{"compound": "dissociative ionization of gaseous InCl(NH3) into In(NH3) + Cl⁺ + 2 e⁻ by electron impact", "method": "r2SCAN-D4//ωB97X-D3(BJ)", "remark": "not checked against measurements", "thermodynamic threshold energy at 0 K [eV]": 17.61}
{"compound": "C2 adsorbed on Si-terminated CoSi2(111) precovered with 8.1 O per nm²", "system": "1.12 nm² cell", "method": "r2SCAN+rVV10//rev-vdW-DF2", "remark": "the same calculation in rev-vdW-DF2 missed its lab check on clean surfaces; the surface itself rearranges; the layer rearranges into a lower form than its reference; an adsorbed state may be short-lived; the layer has a lower arrangement that the search missed; the search may have missed a lower arrangement of the layer; may include a further rebuilding of the surface", "energy of formation from CH4(g) and H2(g) [eV]": 4.03, "adsorption energy relative to that on the clean surface (positive = destabilized) [eV]": -0.36}